DFT results

Formula	Case	Theory	Remark	Vertical detachment energy (VDE) of the anion [eV]
gaseous V(NHMe)4	name: tetrakis(methylamido)vanadium	ωB97M-V//ωB97X-D3(BJ)	not checked against measurements; far from the other functionals	1.27